Relaxed structures from a DFT study of the aqueous cleavage of the Ta-O bond of TaO(OH)2-OTaO(OH)2 (a cluster model of Ta2O5) by NH2OH (by its O); 3 further explicit waters

They can include metastable forms and fragments. Learned potentials proposed many of the starting structures.

An intermediate (13 H, 1 N, 11 O and 2 Ta atoms, singlet), relaxed in B3LYP-D4 in a continuum of water:
27
pbc="F F F"
O 0.002 -0.713 1.962
Ta 1.345 -1.414 0.281
O 2.86 -0.732 1.317
O 2.462 -2.011 -1.201
O 0.806 0.294 -0.393
Ta -0.227 1.956 -0.698
O -1.167 1.376 1.017
O -1.348 3.57 -0.581
O 1.323 2.937 -0.003
O -1.679 0.697 -1.603
N -2.246 -0.345 -0.878
O -0.288 -2.222 -0.591
O 1.376 -3.048 1.417
O 0.163 2.286 -2.582
H 3.36 -1.197 2.003
H 3.418 -1.853 -1.18
H -1.819 3.89 0.201
H 2.145 2.473 0.213
H -1.567 -1.157 -0.801
H -3.111 -0.654 -1.342
H -2.466 -0.027 0.081
H -0.537 -3.145 -0.438
H -0.554 0.092 1.702
H 0.585 -3.547 1.663
H -1.889 1.89 1.405
H -0.358 1.973 -3.335
H -0.588 -1.369 2.364

An intermediate (13 H, 1 N, 11 O and 2 Ta atoms, singlet), relaxed in B3LYP-D4 in a continuum of water:
27
pbc="F F F"
O -1.323 0.781 -1.942
Ta 0.324 1.219 -1.405
O -0.164 2.146 0.31
O 1.424 0.163 -2.667
O 0.662 -0.464 -0.107
Ta -0.377 -1.526 1.476
O -1.103 0.222 1.87
O 1.324 -1.402 2.445
O 0.109 -3.138 0.469
O -2.019 -1.652 0.147
N -2.834 -0.562 -0.131
O 0.507 2.904 -2.417
O 2.548 1.774 -0.586
O -1.25 -2.405 2.958
H 0.491 2.612 0.849
H 2.377 0.023 -2.585
H 2.086 -0.927 2.082
H -0.161 -3.353 -0.436
H -3.763 -0.892 -0.425
H -2.934 0.037 0.705
H -2.39 0.017 -0.9
H 1.339 3.397 -2.385
H 1.292 -1.065 -0.532
H 3.248 1.802 -1.259
H 2.645 2.597 -0.081
H -0.842 1.035 1.355
H -1.213 -3.345 3.191

The products' complex (13 H, 1 N, 11 O and 2 Ta atoms, singlet), relaxed in B3LYP-D4 in a continuum of water:
27
pbc="F F F"
O 0.069 0.236 1.678
Ta 0.21 2.19 -1.477
O -1.716 1.902 -0.898
O 0.266 3.744 -2.325
O -0.087 0.788 -2.811
Ta 0.548 -1.763 0.759
O -1.267 -2.176 1.484
O 1.396 -2.111 2.467
O 0.924 -3.498 0.019
O -0.687 -1.133 -0.813
N -2.023 -0.797 -0.639
O 0.42 2.546 0.524
O 2.138 1.564 -1.373
O 1.924 -0.777 -0.105
H -2.027 2.415 -0.137
H 1.653 -3.689 -0.591
H 1.33 -1.55 3.253
H 0.235 1.137 1.242
H -2.1 0.261 -0.676
H -2.335 -1.178 0.279
H -2.586 -1.215 -1.392
H 1.271 2.917 0.802
H -0.192 -0.095 -2.399
H -0.783 0.299 2.136
H 2.763 2.104 -0.866
H -1.408 -2.213 2.441
H 2.065 0.089 -0.582

The reactants' complex (13 H, 1 N, 11 O and 2 Ta atoms, singlet), relaxed in B3LYP-D4 in a continuum of water:
27
pbc="F F F"
O 2.158 -1.47 1.321
Ta 0.375 -1.605 1.483
O -0.129 -1.959 -0.493
O -0.19 -3.523 1.607
O -0.351 0.178 1.107
Ta -0.947 1.721 0.127
O -2.761 1.723 0.849
O 0.829 1.82 -0.827
O -1.653 2.817 -1.38
O 3.116 -0.812 -1.015
N 1.947 -0.488 -1.72
O 0.15 -1.435 3.423
O -1.541 0.057 -1.271
O -0.348 3.127 1.341
H -0.347 -2.868 -0.745
H -0.123 -3.929 2.484
H 1.006 2.542 -1.448
H -1.224 2.836 -2.247
H 1.569 0.464 -1.424
H 1.196 -1.192 -1.52
H 2.177 -0.486 -2.721
H -0.681 -1.62 3.886
H -1.498 0.227 -2.224
H 2.801 -1.057 -0.081
H -3.52 2.255 0.569
H -1.046 -0.805 -1.078
H -0.965 3.484 1.997
